First-principles data

Formula, System, Theory, Remark, Segregation energy from an interstitial site in bulk Si (negative if bound) (most stable site) [eV]
interstitial Cu at the Σ5 (001) twist grain boundary in diamond-cubic Si, "charge 0, one solute atom per 1.48 nm²", hybrid DFT (HSE06), not checked against measurements, -0.61